{"compound": "trigonal titanium ruthenium molybdenum nitride TiRu2MoN4", "space_group": "P-3m1, no. 164", "method": "SCAN", "density of states N(E) averaged over approximately E_F ± 0.2 eV [states/eV per atom]": 0.820}
{"compound": "YZnPb", "space_group": "P63/mmc", "method": "r2SCAN+SOC", "mean atomic volume [Å³ per atom]": 24.0}